Computed values

Formula	Symmetry	Method	Density of states within about 0.4 eV of the Fermi level [states/eV per atom]
RuZr<sub>5</sub>Sb<sub>3</sub>	P6<sub>3</sub>/mcm	r²SCAN	0.736